Task: estimate the r2SCAN+U result for Mg2MnSbO6 (space group P21/m).
Answer: magnitude of the spin contribution to the manganese magnetic moment in the presence of SOC 3.36 μ_B

Task: estimate the r2SCAN+rVV10 result for Na$_3$Ac$_2$PuSe$_6$ (space group C2/m, #12).
Answer: magnitude of the spin contribution to the plutonium magnetic moment in the presence of SOC 4.67 μ_B and net spin moment with SOC 4.86 μB per formula unit

Task: estimate the r2SCAN result for CFTS (Cu$_2$FeSnS$_4$) (space group P$\bar{4}$2m, #111).
Answer: magnitude of the spin contribution to the iron magnetic moment in the presence of SOC 3.21 μ_B

Q: What does r2SCAN give for TlNpNbO$_6$ (space group P$\bar{3}$1c, #163)?
A: The magnitude of the spin contribution to the neptunium magnetic moment in the presence of SOC is 0.93 μ_B and the net spin moment with SOC is 0.94 μB per formula unit.